Calculated properties

We ran r2SCAN+rVV10 on C2 Hf3 Te1 (space group P63/mmc) and found that its volume per atom is 15.6 Å3/atom.

We ran r2SCAN+U+rVV10 on Al1 F6 Mo1 (space group R-3) and found that its theoretical min. direct gap is 5.09 eV and its theoretical band gap in the presence of spin-orbit coupling is 5.02 eV.

We ran DFT-r2SCAN on Ge1 Hf1 Ir4 Sb3 Ti3 (space group P-42m) and found that its modulus of rigidity (G) is 57 GPa and its Young modulus is 153 GPa.

We ran DFT-r2SCAN on La2 N4 Nb1 O2 Ta1 (space group P1) and found that its volume per atom is 13.4 Å3/atom.

We ran PBE0 on Ca4 Hf1 O20 Si4 Ti3 (space group P-1) and found that its E_form is -3.23 eV atom⁻¹.

When the (001) surface of Mg2HgZnSe4 (space group I-42m) is calculated with r2SCAN+rVV10, the surface energy per unit area is 0.67 J/m2.

We ran DFT-r2SCAN on TiRe4N3 (space group P63/mmc) and found that its volume per atom is 10.9 Å3/atom.

We ran DFT-r2SCAN on B7 N5 O3 (space group R3m) and found that its modulus of rigidity (G) is 310 GPa and its Young modulus is 710 GPa.

We ran DFT-r2SCAN on Al2 Hg1 S2 (space group P-6m2) (carriers: electrons, per-atom: 0.05) and found that its r2SCAN-calculated critical temperature for superconductivity at an electron doping level of 0.05 per atom is 7.7 K, its r2SCAN superconducting transition temperature from anisotropic theory with 0.05 added electrons per atom is 8.7 K, its electron-phonon coupling strength calculated with r2SCAN for 0.05 added electrons per atom is 0.75 and its ω_log (r2SCAN, electron doping of 0.05 e/atom) is 17.5 meV.

When Mg1 N5 Ti4 (space group I4/m) is calculated with r2SCAN, from the optical spectrum, the free-carrier plasma energy is 5.09 eV.

We ran Boltzmann equation in r2SCAN on Cr2SiO5 (space group I41/amd) (temperature: 600) (remark: without scattering by spins) and found that its κl,avg at T = 600 K (r²SCAN) is 12.1 W/(m K), its lowest directional κL at 600 K (r2SCAN, phonon BTE) is 6.67 W/(m K) and its κL anisotropy (max/min) at 600 K from the r²SCAN phonon BTE is 2.23.

We ran r2SCAN+U on Fe1 O8 Sb1 Sn2(110) (space group P2) and found that its surface energy per unit area is 1.52 J/m2.

When Ga2 Pb13 Y5 (space group P4/mmm) is calculated with DFT-r2SCAN, the net magnetic moment μ is 0.00 Bohr magnetons per atom.

When Hg1 O3 Ti1 (space group R-3) is calculated with DFT-HSE06, the net magnetic moment μ is 0.00 Bohr magnetons per atom.

We ran DFT-r2SCAN on CaZnSbBr (space group P-3m1) and found that its modulus of rigidity (G) is 11 GPa and its Young modulus is 28 GPa.

We ran DFT-r2SCAN on Re14RuOs (space group Amm2) and found that its volume per atom is 14.6 Å3/atom.